DFT results

## Mg4Sc4CoNi in Cmmm
SOGGA11 results
volume: 22 Å³/atom

## In2Al2N3As in Pm, under biaxial strain of -3% in the (001) plane
SOGGA results
volume: 15 Å³/atom

## SrClBr in R-3m, +1% biaxial strain in the (11-20) plane
DFT (PBEsol) results
volume: 30 Å³/atom

## BaSr2In3Sn3H3 in R3
DFT-LDA results
volume: 23 Å³/atom

## CdSnS2 in C2/m, +1.2% biaxial strain in the (001) plane
DFT (r2SCAN) results
volume: 23 Å³/atom

## Ta2Fe2MoNi in C2/m
PET-OMat-S (machine-learned potential) results
volume: 14 Å³/atom

## Ag4TiTe4 in I-42m, under biaxial strain of -3% in the (110) plane
hybrid DFT (HSE06) results
volume: 29 Å³/atom

## InGaAl2P4 in P-42m, +2.4% uniaxial strain along [001]
DFT (PBEsol) results
volume: 22 Å³/atom

## ordered Cd0.6Zn0.4Se0.2Te0.8 in I-4m2
PET-OMat-S+D3(BJ) (machine-learned potential) results
volume: 31 Å³/atom

## PbSn in R-3m
hybrid DFT (HSE06) results
volume: 38 Å³/atom

## Ta5Mo3 in Cmmm
MS0 results
volume: 17 Å³/atom

## ordered Sr0.5Ca0.5O in P4/mmm
DFT (PBEsol) results
volume: 15 Å³/atom